First-principles data

With r²SCAN, we obtain for O located at the Σ7 (0001) twist grain boundary of hcp Ru (most stable interstitial segregation site, A = 1.33 nm² per solute atom) (remark: this method missed its lab check) a solute segregation energy, referenced to an interstitial site in bulk Ru (negative values favour segregation) of -1.23 eV.
Calculations on O at the Ru/TiN coincidence phase boundary, (0001) plane of Ru against the N-terminated (111) plane of TiN (substitutional at the most loosely packed Ru site, 1.01 nm² per solute, 16:13 supercell matching, rotation 13.9°, in-plane strain in TiN of 0.3% and 0.3%) with r²SCAN (remark: not checked against measurements; an idealized interface, with no sites tried inside the TiN; the solute relaxes over 1 Å off that site) yield a solute segregation energy, referenced to an interstitial site in bulk Ru (negative values favour segregation) of -0.04 eV.